Task: estimate the r²SCAN with HSE06 band edges result for interstitial Si in wollastonite (CaSiO3) (space group P-1) (in the growth that favours it most).
Answer: E_form (EF at midgap) 2.63 eV